Computed values

Compound & Space group & Case & Method & Result & experiment \\
\hline
Fe5CoNi & Cm & -4.5% biaxial strain in the (100) plane & DFT (PBEsol) & near-Fermi-level density of states (DOS, window half-width ≈ 0.2 eV) 1.041 states/eV per atom; spin polarisation near the Fermi level -40.41 %; max. atomic spin moment m$_{s}$ 2.524 μ_B; strain-induced change in total energy 42.43 meV/atom; average in-plane normal stress (+ tensile, − compressive) -11.48 GPa & - \\
tetragonal molybdenum monoboride & - & +3% uniaxial strain along [001], other dimensions held & hybrid DFT (HSE06) & theoretical band gap 0.00 eV & unstrained MoB (α, I41/amd): band gap = 0 eV (metallic, no gap) \\